tetragonal CoRh₂Ru in P4/mmm, tetragonal, neutral antisite Rh on the Ru sublattice, 32-atom supercell
functional: r2SCAN meta-GGA
remark: doubtful
total spin magnetic moment of the cell: 20.43 Bohr magnetons